Task: estimate the DD-RSH-CAM result for Rh substituting for Co in ThCoSb (F-43m) (1 in 8).
Answer: calculated largest eigenvalue gap in the neighborhood of the Fermi level 0.774 eV and calculated gap between the highest occupied and lowest unoccupied levels 0.774 eV

Task: estimate the HSE06+D3(BJ) result for germanium replacing antimony (GeSb) in At3Sb (R-3, No. 148) (25% Ge).
Answer: calculated largest eigenvalue gap in the neighborhood of the Fermi level 1.723 eV and calculated gap between the highest occupied and lowest unoccupied levels 0.000 eV